Calculated properties

[PET-OMAD-S (machine-learned potential)] ordered Sn0.5Ge0.25Si0.25 (P3m1), uniaxial [0001] strain of +1%: atomic volume = 27.7 A^3/atom
[PET-OMAD-S (machine-learned potential)] ordered Na0.5Li0.5AlSe2 (P4/mmm), lattice parameters set to NaLiSc2Se4 values: isotropic shear modulus μ (Hill approximation) = 28.46 GPa, Hill Young's modulus EH = 69.57 GPa, c11 = 84.15 GPa, c12 = 19.63 GPa, c13 = 14.97 GPa, c33 = 109.7 GPa